Calculated properties

Crystal; Space group; System; Method; Remark; Surface energy [J/m²]
NbW2Mo4; I4mm; (100) face, 7.9 Å film; PET-OMAD-S (machine-learned potential); doubtful: the cell's symmetry or starting geometry may have kept it from a lower structure; 3.68
VIr3; P63/mmc; (10-10) face, 9.4 Å film; DFT-r2SCAN; -; 3.05